We ran HSE06 on rhombohedral InNaS2 (R3m, no. 160) and found that its calculated minimum vertical band gap is 2.953 eV.
We ran PBE0-1/3 on orthorhombic CsNa2O6RbTi2 (Amm2, no. 38) (+3.6% strain along [100], no Poisson relaxation) and found that its calculated minimum vertical band gap is 6.906 eV.
When rhombohedral CdMg2S2Se (R3m, no. 160) (under 4 GPa) is calculated with GW (G0W0 from r²SCAN), the calculated minimum vertical band gap is 3.163 eV.
When rhombohedral BaK2Mo2O8 (R-3m, no. 166) (+2% strain along [1-100], no Poisson relaxation) is calculated with r²SCAN0, the calculated minimum vertical band gap is 7.197 eV.
We ran HSE06 on monoclinic CdPb3SSe3 (Cm, no. 8) and found that its calculated minimum vertical band gap is 1.389 eV.
We ran evGW@r²SCAN on orthorhombic Cd2O4Sn (Pbam, no. 55) (ε_[001] = +2.25%, uniaxial) and found that its calculated minimum vertical band gap is 1.988 eV.
When rhombohedral CsPbSb (R3m, no. 160) is calculated with TPSSh, the calculated minimum vertical band gap is 0.820 eV.
We ran HSE06 on YSF (P-6m2) (on the lattice of YSeF) and found that its calculated minimum vertical band gap is 2.869 eV.